compound; space group; case; functional; remark; result; measured
SnHf₂Mg₂O₈; #12; -; DFT (PBEsol); -; electron effective mass 0.43 m0; -
FeIr2Zn; P4/mmm; +3% biaxial strain in the (001) plane; DFT (PBEsol); -; V/N 13 Å³ per atom; -
AlIn₂TeSe₂; #8; -3% equibiaxial strain in (001); rev-vdW-DF2; -; theoretical minimum vertical band gap 1.076 eV; -
Ge₃Si; #11; -; MS2; -; theoretical minimum vertical band gap 0.402 eV; -
In₆IrO₁₂; #148; uniaxial [0001] strain of +1%; r2SCAN meta-GGA; -; "total energy per atom referenced to zero strain 0.631 meV/atom; uniaxial stress (tension positive) 1.826 GPa"; -
TaCr2; Fd-3m; -; HSE06 hybrid DFT; -; compression modulus 276 GPa; -
AuLiSe; #63; -; HSE06 hybrid DFT; -; "volumetric mass density 6.223 g/cm³; mean nearest-neighbour distance 2.479 Å; length of lattice vector a 4.774 Å; lattice constant b 10.83 Å; lattice parameter c 5.840 Å; mean bond length between the Li site and its 13 nearest neighbours 3.388 Å"; -
Pd₃Si₄; #166; +1.2% equibiaxial strain in (0001); PET-MAD-S 1.6 (machine-learned potential); -; V/N 16 Å³ per atom; -
Bi₂Sr₂O₇; #12; -; r2SCAN meta-GGA; -; "volumetric mass density 5.451 g/cm³; mean nearest-neighbour distance 2.081 Å; length of lattice vector a 7.261 Å; lattice constant b 10.64 Å; lattice parameter c 5.682 Å; β (conventional cell) 101.8 degrees"; -
Cd3Zn2Te5; Cm; +1.6% biaxial strain in the (100) plane; r2SCAN meta-GGA; -; "maximum distance from Zn to its first-shell neighbors 2.710 Å; lattice strain Δd/d_0 of the (100) planes -1.385 %"; -
CrPd9Au2; I4/mmm; -; r2SCAN meta-GGA; -; theoretical electronic band gap 0.0 eV; -
Sn3InN; Pm-3m; -; r2SCAN meta-GGA; -; formation enthalpy 0.5 eV/atom; -
Ge₃Sc₂Se₃Te₃; #160; -; r2SCAN+rVV10; -; DOS within ~0.4 eV of E_F 0.199 states/eV per atom; -
TiSe5; Cmcm; -; optB88-vdW; doubtful: it includes the strain energy of another functional's geometry; formation enthalpy -0.6 eV/atom; -
GeC₂P₄; #224; -; DFT (PBEsol); -; formation enthalpy 1.5 eV/atom; -
W₂TaHfSi₄C₈; #8; -; DFT (PBEsol); -; DOS within ~0.4 eV of E_F 0.328 states/eV per atom; -
V₂TaS₃Se₃; #8; -; rev-vdW-DF2; -; "volumetric mass density 5.880 g/cm³; mean nearest-neighbour distance 2.434 Å; length of lattice vector a 12.48 Å; lattice constant b 3.301 Å; lattice parameter c 9.748 Å; β (conventional cell) 120.0 degrees"; -
CuS2O7; P-1; at 3 GPa; LDA+U; -; total magnetic moment per atom 0.0 μB/atom; -
Cr₂PbO₅; #11; -; r2SCAN meta-GGA; not the ground state; total magnetic moment per atom 0.0 μB/atom; -
AlFe₃; #225; +1% equibiaxial strain in (111); r2SCAN meta-GGA; -; theoretical electronic band gap 0.0 eV; unstrained AlFe3 (Fm-3m): band gap 0 eV (metallic, no gap)
Mo2VTe6; C2/m; -; optB88-vdW; doubtful: it includes the strain energy of another functional's geometry; formation enthalpy -0.2 eV/atom; -
SO₂; #41; uniaxial [010] strain of -2%; HSE06+D3; -; theoretical electronic band gap 4.5 eV; -
MgSn₂O₃; #31; +2% equibiaxial strain in (001); DFT (PBEsol); -; theoretical minimum vertical band gap 1.263 eV; -
Pd4Ag2MgZn; P4/mmm; -; PET-MAD-S 1.6 (machine-learned potential); -; V/N 15 Å³ per atom; -